Calculated properties

niobium tetraiodide [#9] was studied in r2SCAN+rVV10, where its density ρ equals 5.59 g/cm³, its energy relative to the most stable decomposition products equals 41 meV per atom and its E_coh per atom equals 3.05 eV per atom. Experiment gives NbI4 (orthorhombic, Cmc21) a density of 5.6 g/cm³ (298 K). Within r2SCAN+rVV10, K2NiOsO6 [#225] is found to have a density ρ of 5.98 g/cm³, an energy relative to the most stable decomposition products of 15 meV per atom and an E_coh per atom of 4.69 eV per atom. Cs3CoI5 [I4/mcm] was studied in DFT (PBE), where its density ρ equals 4.02 g/cm³, its energy relative to the most stable decomposition products equals 5 meV per atom and its E_coh per atom equals 2.62 eV per atom. Within r2SCAN meta-GGA, La3BN2(CN2)3 [#10] is found to have a density ρ of 3.55 g/cm³, an energy relative to the most stable decomposition products of 98 meV per atom and an E_coh per atom of 6.27 eV per atom. AlSb [F-43m] was studied in r2SCAN meta-GGA, where its density ρ equals 4.19 g/cm³, its energy relative to the most stable decomposition products equals -270 meV per atom and its E_coh per atom equals 3.34 eV per atom. Measurements on it find a density of 4.279 g/cm³ (zincblende) and a cohesive energy of 160 kcal/mol. Within r2SCAN+rVV10, IrSiAs [#31] is found to have a density ρ of 10.11 g/cm³, an energy relative to the most stable decomposition products of 80 meV per atom and an E_coh per atom of 5.67 eV per atom. Sr3Cr2W2O12 [#224] was studied in r2SCAN+U, where its density ρ equals 6.56 g/cm³ and its energy relative to the most stable decomposition products equals 42 meV per atom. Within DFT (PBE), MnS3 [#204] is found to have a density ρ of 4.06 g/cm³, an energy relative to the most stable decomposition products of 126 meV per atom, an E_coh per atom of 3.58 eV per atom and a Fermi-level density of states of 0.29 per eV per atom.